DFT results

NiB (Pnma) by DFT-r2SCAN → average Bader volume per Ni atom 9.0 Å^3, average Bader volume per B atom 6.9 Å^3
Ag₂B₂Se₃S (C2) by DFT-r2SCAN → average Bader volume per Ag atom 19.9 Å^3, average Bader volume per B atom 6.2 Å^3, average Bader volume per Se atom 24.0 Å^3, average Bader volume per S atom 22.0 Å^3
LiTl4F5 (I4/m) by DFT-r2SCAN → average Bader volume per Li atom 2.9 Å^3, average Bader volume per Tl atom 27.9 Å^3, average Bader volume per F atom 13.5 Å^3
Sc₃Pt₄ (R3̄) by DFT-r2SCAN → average Bader volume per Sc atom 9.9 Å^3, average Bader volume per Pt atom 23.1 Å^3
Fe₅Co₂Ni₃ (C2/m) by DFT-r2SCAN → average Bader volume per Fe atom 10.8 Å^3, average Bader volume per Co atom 12.0 Å^3, average Bader volume per Ni atom 12.0 Å^3
Zr6In2S (Fm-3m) by DFT-r2SCAN → average Bader volume per Zr atom 19.7 Å^3, average Bader volume per In atom 31.2 Å^3, average Bader volume per S atom 21.0 Å^3
Gd6RuCl10 (P-1) by r2SCAN+rVV10 → average Bader volume per Gd atom 18.3 Å^3, average Bader volume per Ru atom 32.2 Å^3, average Bader volume per Cl atom 32.5 Å^3
Rb₂K₂CdSb₂ (R3̄m) by r2SCAN+rVV10 → average Bader volume per Rb atom 34.6 Å^3, average Bader volume per K atom 28.2 Å^3, average Bader volume per Cd atom 46.5 Å^3, average Bader volume per Sb atom 68.9 Å^3
CsCuRhF₆ (Imma) by r2SCAN+U → average Bader volume per Cs atom 37.4 Å^3, average Bader volume per Cu atom 8.6 Å^3, average Bader volume per Rh atom 12.0 Å^3, average Bader volume per F atom 13.9 Å^3
AgTeO₄ (P2₁/c) by DFT-r2SCAN → average Bader volume per Ag atom 14.8 Å^3, average Bader volume per Te atom 8.6 Å^3, average Bader volume per O atom 12.0 Å^3
Sr₃AlAs₃ (Pnma) by r2SCAN+rVV10 → average Bader volume per Sr atom 20.3 Å^3, average Bader volume per Al atom 9.0 Å^3, average Bader volume per As atom 41.9 Å^3
C₉H₆Cl₄N₄O₂ (P1̄) by r2SCAN+rVV10 → average Bader volume per C atom 7.5 Å^3, average Bader volume per H atom 3.4 Å^3, average Bader volume per O atom 19.1 Å^3, average Bader volume per N atom 15.2 Å^3, average Bader volume per Cl atom 27.5 Å^3
NiRh₂Pt₅ (Fmmm) by DFT-r2SCAN → average Bader volume per Ni atom 10.2 Å^3, average Bader volume per Rh atom 13.5 Å^3, average Bader volume per Pt atom 15.8 Å^3
ZrRuIn₅ (P4/mmm) by DFT-r2SCAN → average Bader volume per Zr atom 17.6 Å^3, average Bader volume per Ru atom 20.8 Å^3, average Bader volume per In atom 22.6 Å^3
Ta₃S₈Br₆ (P1̄) by r2SCAN+rVV10 → average Bader volume per Ta atom 12.0 Å^3, average Bader volume per S atom 24.3 Å^3, average Bader volume per Br atom 34.8 Å^3
Ti₈MnGe₂ (Immm) by DFT-r2SCAN → average Bader volume per Ti atom 13.0 Å^3, average Bader volume per Mn atom 21.5 Å^3, average Bader volume per Ge atom 24.9 Å^3
HfZr₂Pt₂ (P4/mbm) by DFT-r2SCAN → average Bader volume per Hf atom 19.1 Å^3, average Bader volume per Zr atom 14.1 Å^3, average Bader volume per Pt atom 25.8 Å^3
Pr₂Co₇B₃ (P6/mmm) by DFT-r2SCAN → average Bader volume per Pr atom 17.2 Å^3, average Bader volume per Co atom 12.1 Å^3, average Bader volume per B atom 8.6 Å^3
C13H14F2N6O2 (P-1) by r2SCAN+rVV10 → average Bader volume per C atom 8.9 Å^3, average Bader volume per H atom 5.1 Å^3, average Bader volume per O atom 17.2 Å^3, average Bader volume per N atom 13.9 Å^3, average Bader volume per F atom 15.6 Å^3
Gd₅YN₆ (C2/m) by DFT-r2SCAN → average Bader volume per Gd atom 15.1 Å^3, average Bader volume per Y atom 13.2 Å^3, average Bader volume per N atom 15.7 Å^3
Ba₂TeS (P6₃/mmc) by r2SCAN+rVV10 → average Bader volume per Ba atom 28.9 Å^3, average Bader volume per Te atom 53.6 Å^3, average Bader volume per S atom 39.6 Å^3
SrScIn2 (P4/mmm) by DFT-r2SCAN → average Bader volume per Sc atom 16.5 Å^3, average Bader volume per Sr atom 19.1 Å^3, average Bader volume per In atom 36.5 Å^3
Y₂Mg₃Cu₂ (C2/m) by DFT-r2SCAN → average Bader volume per Y atom 18.7 Å^3, average Bader volume per Mg atom 16.2 Å^3, average Bader volume per Cu atom 33.5 Å^3
BaB6 (Pm-3m) by DFT-r2SCAN → average Bader volume per Ba atom 21.9 Å^3, average Bader volume per B atom 9.3 Å^3
ScMgRh5P2 (P4/mmm) by DFT-r2SCAN → average Bader volume per Sc atom 10.6 Å^3, average Bader volume per Mg atom 5.2 Å^3, average Bader volume per Rh atom 17.8 Å^3, average Bader volume per P atom 13.5 Å^3
NaLaCr₂O₈ (I4̄m2) by DFT-r2SCAN → average Bader volume per Na atom 8.5 Å^3, average Bader volume per La atom 18.0 Å^3, average Bader volume per Cr atom 7.1 Å^3, average Bader volume per O atom 16.7 Å^3
K2YNpTe4 (P2/m) by r2SCAN+rVV10 → average Bader volume per K atom 22.3 Å^3, average Bader volume per Y atom 16.8 Å^3, average Bader volume per Np atom 23.9 Å^3, average Bader volume per Te atom 50.5 Å^3
NdMnGeH (P4/nmm) by DFT-r2SCAN → average Bader volume per Nd atom 19.4 Å^3, average Bader volume per Mn atom 14.3 Å^3, average Bader volume per Ge atom 24.9 Å^3, average Bader volume per H atom 8.2 Å^3
Zn2SnSiAs4 (I-42m) by DFT-r2SCAN → average Bader volume per Zn atom 15.7 Å^3, average Bader volume per Sn atom 24.7 Å^3, average Bader volume per Si atom 14.3 Å^3, average Bader volume per As atom 28.9 Å^3
IrNb3S6 (P6322) by DFT-r2SCAN → average Bader volume per Ir atom 15.6 Å^3, average Bader volume per Nb atom 13.1 Å^3, average Bader volume per S atom 19.7 Å^3
C13H15ClN4O3 (P1) by r2SCAN+rVV10 → average Bader volume per C atom 7.2 Å^3, average Bader volume per H atom 6.6 Å^3, average Bader volume per O atom 15.0 Å^3, average Bader volume per N atom 14.5 Å^3, average Bader volume per Cl atom 28.9 Å^3
Ag2Zn3 (I4/mmm) by DFT-r2SCAN → average Bader volume per Ag atom 17.6 Å^3, average Bader volume per Zn atom 13.7 Å^3